Computed values

With PET-OMat-S (machine-learned potential), we obtain for ordered SnSe₀.₄Te₀.₆ in #166 a formation energy from the elements of -0.35 eV/atom.
With PBE+D3(BJ), we obtain for zinc silicon nitride in #187 a formation energy from the elements of 0.37 eV/atom.
With MACE-MPA-0 (machine-learned potential), we obtain for ordered In₀.₅Ga₀.₂₅Al₀.₂₅N in #6 a formation energy from the elements of -0.40 eV/atom.
With SevenNet-l3i5 (machine-learned potential), we obtain for ordered SrTi₀.₅Zr₀.₅O₃ in #123 a formation energy from the elements of -3.15 eV/atom.
With PBE, we obtain for GeHf₂N₄ in #11 (remark: doubtful: it includes the strain energy of another functional's geometry) a formation energy from the elements of -1.03 eV/atom.
Calculations on Na₂SnHfO₄ in #8 with vdW-DF-cx yield a formation energy from the elements of -2.07 eV/atom.
Calculations on Pb2TiSnO6 in P4mm with PBEsol yield a formation energy from the elements of -1.94 eV/atom.
With PBEsol, we obtain for ordered Mg₀.₂₅Cd₀.₂₅Zn₀.₅O in #156 (P3m1 order with 30% unlike pairs) a formation energy from the elements of -1.64 eV/atom.
With PBE, we obtain for double perovskite strontium magnesium tungstate in #87 (remark: doubtful: it includes the strain energy of another functional's geometry) a formation energy from the elements of -2.74 eV/atom.
Experiment gives VN (Fm-3m) a formation enthalpy of -52 kcal/mol, or -1.13 eV/atom (298 K). Calculations on vanadium nitride in #194 with PBE yield a formation energy from the elements of -1.14 eV/atom.
Experimentally, Ag2CdSnS4 (phase not stated) has a formation enthalpy of -383.3 kJ/mol (298 K). With PBEsol+D3, we obtain for Ag₂CdSnS₄ in #121 a formation energy from the elements of -0.42 eV/atom.
With PBE, we obtain for ordered Sn₀.₁Si₀.₉ in #160 a formation energy from the elements of 0.07 eV/atom.
Calculations on ordered SnS₀.₅SeTe₀.₅ in #156 with PBE+D3(BJ) yield a formation energy from the elements of -0.18 eV/atom.
Calculations on TaW₂Re in #216 with r2SCAN yield a formation energy from the elements of -0.18 eV/atom.
With PET-OMat-S (machine-learned potential), we obtain for InLiZnS2 in I-4m2 a formation energy from the elements of -0.74 eV/atom.
With r2SCAN, we obtain for ZrTa₂C₃ in #10 a formation energy from the elements of -0.87 eV/atom.